Calculated properties

According to PBEsol on HSE06 geometries, a vacancy of C next to a vacancy of Si in 4H-SiC [P63mc] (4H polytype, charge -1, spin 1/2, on the quasi-cubic site of C and the quasi-cubic site of Si, about Cs symmetry, nucleus: C with 3 Si at 1.78 to 1.81 Å, 3.31 Å from the atom with the most spin, mean of 2 alike) (remark: a mean over unlike nuclei or directions) has an isotropic ¹³C hyperfine coupling a of 24.1 MHz, an axial ¹³C hyperfine coupling b (A∥ = a + 2b) of 10.6 MHz and a net spin on the atom (in its Voronoi cell) of 0.122 electrons.
At the r2SCAN + dilute-defect thermodynamics with r2SCAN vibrations level, interstitial Si in Zr2Si [I4/mcm] (in an open site, not as a dumbbell, lowest such form found) (remark: not checked against measurements; uses lower magnetic states in which it wasn't relaxed) shows a log10 of the equilibrium concentration per lattice site at 400 °C (stoichiometric crystal) of -27.6, a log10 of the equilibrium concentration per lattice site at 400 °C (0.2 at.% excess Si) of -17.3 and a log10 of the equilibrium concentration per lattice site at 400 °C (0.2 at.% excess Zr) of -41.5.
At the DFT-LDA level, anatase-phase SnO<sub>2</sub> (stress-free, space group I41/amd, the ideal anatase cell's axes a ≤ b, single domain at 0 K and fixed strain) (remark: the same calculation in r2SCAN+rVV10 missed its lab check) shows a static permittivity along a of 9.77, a static permittivity along b of 9.77 and a static permittivity along c of 8.44.
According to PBE0-D3(BJ)//ωB97X-D3(BJ), the dissociation of Zr(O)H<sub>2</sub> into Zr(O)H and H in the gas phase (remark: not checked against measurements) has a bond dissociation energy at 0 K of 2.83 eV.
According to r2SCAN meta-GGA, a Li dopant on a Zr site in tetragonal zirconium(IV) oxide has a Bader charge of the Li atom (defect charge +2) of 0.90 e, a Bader charge of the Li atom (defect charge -1) of 0.91 e and a Bader charge of the Li atom (defect charge -3) of 0.92 e.
At the scalar-relativistic r2SCAN level, a neutral Kr atom interacting with a neutral Ba atom in vacuum (lowest-energy electronic state found) shows an energy of the next electron configuration found above the lowest (1.8 Å apart) of 0.47 eV, an energy of the next electron configuration found above the lowest (2 Å apart) of 0.58 eV, an energy of the next electron configuration found above the lowest (2.2 Å apart) of 0.57 eV, an energy of the next electron configuration found above the lowest (2.4 Å apart) of 0.53 eV, an energy of the next electron configuration found above the lowest (2.6 Å apart) of 0.48 eV and an energy of the next electron configuration found above the lowest (2.8 Å apart) of 0.45 eV.
According to scalar-relativistic PBE0, an isolated pair of neutral B and Bi atoms (lowest electronic state found, head-on collision, by centre-of-mass energy) (remark: not checked against measurements; lacks spin-orbit coupling, which matters here) has a distance of closest approach (at 1 eV) of 1.646 Å, a distance of closest approach (at 3 eV) of 1.550 Å, a distance of closest approach (at 10 eV) of 1.373 Å, a distance of closest approach (at 30 eV) of 1.150 Å and a distance of closest approach (at 100 eV) of 0.881 Å.
At the r2SCAN+rVV10 level, tetragonal (P42/nmc) Hf0.5Zr0.5O2 with Gd on 6.25% of the cation sites and compensating vacancies on 1.56% of the O sites (clamped to the polar phase's (111) plane at 0% biaxial strain, in its own lowest orientation, one quasi-random Hf15Zr15Gd2O63 cell) (remark: this method missed its lab check; the tetragonal cell is distorted, and is tetragonal only on average) shows a mean static permittivity (at fixed strain) of 35.4, a static permittivity normal to the film (at fixed strain, with its fourfold axis at about 55° to the film's normal) of 37.3, a lowest principal static permittivity (at fixed strain) of 23.1, a middle principal static permittivity (at fixed strain) of 35.5 and a highest principal static permittivity (at fixed strain) of 47.7.
According to HSE06 on r2SCAN geometries, an O atom (bonded to 2 Ga and 1 Zn; to 1 In, 2 Ga and 1 Zn without the defect; 2.09 Å from the defect) at interstitial H (charge +1; as a hydroxyl; nearest metals Zn at 2.4 Å, Zn at 2.5 Å, Ga at 2.6 Å, In at 2.8 Å and Zn at 2.8 Å) in amorphous InGaZnO<sub>4</sub> quenched at 270 K/ps (remark: such values missed their lab check; a learned potential made the glass; includes a lasting rearrangement of the glass) has a quadrupole coupling C_Q of ¹⁷O of 4.02 MHz.
According to scalar-relativistic ωB97M-V, a system of two uncharged Pd atoms in free space (head-on impact, CM-frame energies, lowest electronic state obtained) (remark: not checked against measurements) has a distance of closest approach (at 1000 eV) of 0.699 Å and a distance of closest approach (at 3000 eV) of 0.502 Å.
At the ωB97M-V//ωB97X-D3(BJ) level, gaseous SeCl(OMe) (name: chloro(methoxo)selenium) shows a change in the cation's energy on relaxing from the neutral's geometry of -0.34 eV and a change in the anion's energy on relaxing from the neutral's geometry of -1.56 eV.
At the HSE06 ΔSCF on r2SCAN+rVV10 geometries level, an N atom (in C3H8N; bonded to 2 C, and to Si of the surface) of the adsorbed product of the step Hf(NEtMe)4 → Hf(NEtMe)3* + NEtMe* on clean Si(100)-p(2×2) surface with asymmetric dimers (at a coverage of 0.85/nm²) (remark: not checked against measurements; the product may have lower forms) shows a core-level N 1s binding-energy shift (relative to N bonded to 2 C and Hf in gaseous Hf(NEtMe)4) of 0.16 eV.
At the HSE06 on r2SCAN geometries level, O-substituted GaN (P63mc, N-site dopant fraction 2.78%, dopant concentration 1.2×10²¹ cm⁻³) (without spin-orbit coupling, periodic arrangement of neutral dopant atoms, undoped bulk r2SCAN cell dimensions) (remark: not checked against measurements) shows a Fermi level above the conduction band edge (undoped host with as many electrons in jellium) of 1.370 eV.
At the r2SCAN+rVV10 level, rutile-phase TiO<sub>2</sub> with 1 substitutional Zr on the Ti sublattice per 8-formula-unit supercell (epitaxial (001) film, -2% in-plane biaxial strain, C2/m symmetry) (remark: not checked against measurements) shows a strain energy relative to the stress-free cell of 29.6 meV per formula unit and a mean in-plane stress (positive if tensile) of -7.8 GPa.
At the HSE06 + Boltzmann transport with a constant mean free path level, Y<sub>5</sub>Si<sub>3</sub>C [P6<sub>3</sub>/mcm] (at the r2SCAN equilibrium geometry) (remark: not checked against measurements) shows a transverse orbital magnetoresistance Δρ/ρ (averaged over three axes, with field times mean free path at 100 T nm) of 2.8 %, a transverse orbital magnetoresistance Δρ/ρ (averaged over three axes, with field times mean free path at 1000 T nm) of 72 %, a longitudinal orbital magnetoresistance Δρ/ρ (averaged over three axes, with field times mean free path at 100 T nm) of 1.5 % and a longitudinal orbital magnetoresistance Δρ/ρ (averaged over three axes, with field times mean free path at 1000 T nm) of 26 %.
At the rev-vdW-DF2 level, the reaction Rh(CH3C(O)CHC(CH2)O)(cod)* → Rh(cod)* + CH3C(O)CHC(CH2)O* on Rh(111) (cod: 1,5-cyclooctadiene) shows a Rh-O distance in the transition state (breaking bond) of 2.55 Å, a magnitude of the transition state's imaginary frequency (rigid slab) of 46 cm-1, a net Bader charge on the adsorbate in the transition state of -0.34 e and a zero-point correction to the forward barrier of -0.05 eV.
At the PBEsol (partly with r2SCAN force constants) + T-matrix and Boltzmann transport level, a F dopant on an As site in c-boron monoarsenide (neutral charge state, relaxed off-site F, defect density 1e20 cm^-3) (remark: the same calculation in r2SCAN missed its lab check; from a small supercell, whose images affect the defect strongly) shows a mean phonon-defect scattering rate (1.5 THz) of 1.6 ns⁻¹, a mean phonon-defect scattering rate (2 THz) of 6.1 ns⁻¹, a mean phonon-defect scattering rate (3 THz) of 87 ns⁻¹, a mean phonon-defect scattering rate (4 THz) of 110 ns⁻¹, a mean phonon-defect scattering rate (6 THz) of 96 ns⁻¹ and a mean phonon-defect scattering rate (8 THz) of 82 ns⁻¹.
At the scalar-relativistic PBE0 level, a neutral Si atom interacting with a neutral Ni atom in vacuum (lowest state found, E(AB) − E(A) − E(B)) (remark: not checked against measurements) shows an interaction energy (1.1 Å apart) of 30.93 eV, an interaction energy (1.2 Å apart) of 18.56 eV, an interaction energy (1.3 Å apart) of 10.84 eV, an interaction energy (1.4 Å apart) of 5.679 eV, an interaction energy (1.5 Å apart) of 2.310 eV and an interaction energy (1.6 Å apart) of 0.165 eV.
At the harmonic transition-state theory on rev-vdW-DF2 level, the reaction Ti(CH3CH(CH3)O)2* → Ti(CH3CH(CH3)O)* + CH3CH(CH3)O* on Si-terminated C49-TiSi2(021) (axes a < c < b) (remark: this method missed its lab check on barriers; the surface itself rearranges) shows a log10 of the forward rate constant in s⁻¹ (200 °C) of 7.8, a log10 of the forward rate constant in s⁻¹ (300 °C) of 8.8 and a log10 of the forward rate constant in s⁻¹ (400 °C) of 9.5.
At the TASK on r2SCAN geometries level, Ge-substituted GaN (P63mc, Ga-site dopant fraction 2.78%, dopant concentration 1.2×10²¹ cm⁻³) (without spin-orbit coupling, periodic arrangement of neutral dopant atoms, undoped bulk r2SCAN cell dimensions) (remark: not checked against measurements) shows a band velocity relative to the undoped band's (corrected for the array's band folding, at the Fermi surface) of 1, a spectral weight kept by the unfolded band (at the Fermi surface) of 96 %, a share of the band on Ge (at the Fermi surface) of 3.4 % and a share of the band on the replaced atom before doping (at the Fermi surface) of 1.0 %.
At the rev-vdW-DF2 level, the elementary step *AlH(N(CH<sub>3</sub>)<sub>3</sub>) → *Al(N(CH<sub>3</sub>)<sub>3</sub>) + *H on the Al/Ni termination of NiAl(110) (remark: this method missed its lab check) shows an activation barrier from the adsorbed reactant of 0.24 eV.
At the ωB97M-V//r2SCAN+rVV10 level, the reaction Mn(NH3)* + NH3(g) → Mn(NH3)2* at a top Mn atom (originally bonded to 5 Cl) on (10-14) MnCl<sub>2</sub> (lateral cell area of 1.58 nm²) (remark: not checked against measurements) shows a reaction energy of the ligand's uptake of -0.71 eV.
At the r2SCAN+rVV10 level, bis(ethylcyclopentadienyl)ruthenium adsorbed on a full inhibitor layer of hexamethyldisilazane (bound by SiMe3(NHSiMe3) + H* → SiC3H9* + SiC3H11N; 2.8 per nm²), less one molecule per cell, on amorphous SiO<sub>2</sub> with 4.1 OH per 100 Å² of surface (lateral cell area: 1.45 nm²) (remark: not checked against measurements; one patch of a glass that a learned potential made; the slab has a lower form) shows a molecular adsorption energy (negative if bound) of -0.74 eV.
According to HSE06 + Boltzmann transport with a constant mean free path, TiCuGe [Pnma] (r2SCAN structure, axes b < a < c) (remark: the same calculation in r2SCAN missed its lab check) has an ordinary weak-field Hall coefficient at 295 K (negative if electron-like) (field along a) of 0.028 ×10⁻¹⁰ m³/C, an ordinary weak-field Hall coefficient at 295 K (negative if electron-like) (field along b) of 5.07 ×10⁻¹⁰ m³/C, an ordinary weak-field Hall coefficient at 295 K (negative if electron-like) (field along c) of 2.37 ×10⁻¹⁰ m³/C and an ordinary weak-field Hall coefficient at 295 K (negative if electron-like) (averaged over directions) of 2.49 ×10⁻¹⁰ m³/C.